Calculated properties

Crystal & Case & Functional & Remark & Reactive sticking coefficient at 300 °C (log10) \\
\hline
reaction Ru(Me-amd)2(CO)2* → Ru(Me-amd)2(CO)* + CO* on Ru(10-15) & Me-amd: N,N'-dimethylacetamidinate & harmonic transition-state theory on RPBE//rev-vdW-DF2 & DFT didn't follow the whole path & -0.3 \\